First-principles data

NiPdGe2 [No. 11], -1.2% [001] uniaxial strain | TASK | computed E_g 0.00 eV